Simulation summary

[r²SCAN] Co at the Σ5 (210)[001] symmetric tilt grain boundary in fcc Cu, substituting on the most compressed Cu site, one solute atom per 0.86 nm² (remark: this method missed its lab check): segregation energy relative to a substitutional site in bulk Cu (negative = favorable segregation) = 0.00 eV